Simulation summary

Crystal  Symmetry  Theory  Remark  Result
VCrMgO₄ (2 1 1)  No. 74  r2SCAN  may be polar  surface energy 1.73 J/m²
LiAsTeO6  P-31c  r2SCAN  -  volume 11.2 Å³ per atom